Computed values

* LiMnSb in P4/nmm, at 300 K: r2SCAN meta-GGA lattice thermal conductivity 6.9 W/(m·K), lattice thermal conductivity without isotope scattering 7.0 W/(m·K), lattice thermal conductivity at a grain size of 100 nm 3.9 W/(m·K), thermal diffusivity α (lattice only) 4.1 mm²/s, volumetric heat capacity at constant volume 1.71 MJ/(m³ K), heat-capacity-weighted anharmonic linewidth (% of frequency) 1.3